Computed values

r2SCAN+rVV10 run on BiSe5Sn4 (space group I4, #79) finished: V_zz at the Bi nucleus = -57.5 ×10²¹ V/m², asymmetry parameter of the electric field gradient at Bi = 0.00, size of the Bi NMR quadrupolar coupling C_Q = 587 MHz, highest NQR transition frequency for Bi = 97.8 MHz, V_zz at the Sn nucleus = -3.57 ×10²¹ V/m², asymmetry parameter of the electric field gradient at Sn = 0.18
r2SCAN run on MoV (space group Cmmm, #65) finished: V_zz at the V nucleus = -0.52 ×10²¹ V/m², asymmetry parameter of the electric field gradient at V = 0.27, size of the V NMR quadrupolar coupling C_Q = 0.654 MHz, highest NQR transition frequency for V = 0.139 MHz, V_zz at the Mo nucleus = -2.66 ×10²¹ V/m², asymmetry parameter of the electric field gradient at Mo = 1
r2SCAN run on HfNiPd (space group I4mm, #107) finished: V_zz at the Hf nucleus = 3.60 ×10²¹ V/m², asymmetry parameter of the electric field gradient at Hf = 0.00, size of the Hf NMR quadrupolar coupling C_Q = 293 MHz, highest NQR transition frequency for Hf = 62.8 MHz, V_zz at the Ni nucleus = -5.74 ×10²¹ V/m², asymmetry parameter of the electric field gradient at Ni = 0.00
r2SCAN run on LuCm3V4O16 (space group C222, #21) finished: V_zz at the Lu nucleus = 10.9 ×10²¹ V/m², asymmetry parameter of the electric field gradient at Lu = 0.32, size of the Lu NMR quadrupolar coupling C_Q = 916 MHz, highest NQR transition frequency for Lu = 194 MHz
r2SCAN+rVV10 run on Cs2Cd2Te2Se (space group C2/m) finished: V_zz at the Cs nucleus = 6.87 ×10²¹ V/m², asymmetry parameter of the electric field gradient at Cs = 0.39, size of the Cs NMR quadrupolar coupling C_Q = 0.570 MHz, highest NQR transition frequency for Cs = 0.120 MHz, V_zz at the Cd nucleus = 3.25 ×10²¹ V/m², asymmetry parameter of the electric field gradient at Cd = 0.87
r2SCAN run on RbFeVSe3 (space group P21/m) finished: V_zz at the Rb nucleus = -4.66 ×10²¹ V/m², asymmetry parameter of the electric field gradient at Rb = 0.53, size of the Rb NMR quadrupolar coupling C_Q = 15.0 MHz, highest NQR transition frequency for Rb = 7.86 MHz, V_zz at the Fe nucleus = 2.04 ×10²¹ V/m², asymmetry parameter of the electric field gradient at Fe = 0.98
r2SCAN run on CaIrP (space group P2_13, #198) finished: V_zz at the Ca nucleus = 0.33 ×10²¹ V/m², asymmetry parameter of the electric field gradient at Ca = 0.00, size of the Ca NMR quadrupolar coupling C_Q = 0.323 MHz, highest NQR transition frequency for Ca = 0.069 MHz, V_zz at the P nucleus = 2.80 ×10²¹ V/m², asymmetry parameter of the electric field gradient at P = 0.00
r2SCAN+U run on PuTiF7 (space group P21) finished: V_zz at the Ti nucleus = 0.67 ×10²¹ V/m², asymmetry parameter of the electric field gradient at Ti = 0.17, size of the Ti NMR quadrupolar coupling C_Q = 4.01 MHz, highest NQR transition frequency for Ti = 0.856 MHz
r2SCAN run on L12 Al3Yb finished: V_zz at the Yb nucleus = 0.00 ×10²¹ V/m², V_zz at the Al nucleus = 1.70 ×10²¹ V/m², asymmetry parameter of the electric field gradient at Al = 0.00, size of the Al NMR quadrupolar coupling C_Q = 6.01 MHz, highest NQR transition frequency for Al = 1.80 MHz
r2SCAN run on AlBa3Zn3 (space group C2/m, #12) finished: V_zz at the Al nucleus = 0.44 ×10²¹ V/m², asymmetry parameter of the electric field gradient at Al = 0.96, size of the Al NMR quadrupolar coupling C_Q = 1.56 MHz, highest NQR transition frequency for Al = 0.415 MHz
r2SCAN run on Ir4MnSi3Zr2 (space group P-4m2, #115) finished: V_zz at the Zr nucleus = 4.68 ×10²¹ V/m², asymmetry parameter of the electric field gradient at Zr = 0.82, size of the Zr NMR quadrupolar coupling C_Q = 19.9 MHz, highest NQR transition frequency for Zr = 5.43 MHz, V_zz at the Mn nucleus = 0.12 ×10²¹ V/m², asymmetry parameter of the electric field gradient at Mn = 0.00
r2SCAN run on AlAs2Ni7Sn2 (space group I4/mmm, #139) finished: V_zz at the As nucleus = -9.78 ×10²¹ V/m², asymmetry parameter of the electric field gradient at As = 0.00, size of the As NMR quadrupolar coupling C_Q = 73.5 MHz, highest NQR transition frequency for As = 36.8 MHz